DFT results

We ran DFT (PBEsol) on the neutral Co vacancy in CoRh2Fe in I-4m2 (32-atom supercell) (remark: doubtful) and found that its total magnetic moment per cell is 30.89 μ_B.
We ran MVS on the neutral In vacancy (site 4 of 7) in AlIn7P7As in Pm (32-atom supercell) (remark: doubtful: the moment doesn't fit the electron count, so bands are partly filled on this k-mesh) and found that its total magnetic moment per cell is 1.454 μ_B and its maximum local spin moment is 0.267 μ_B.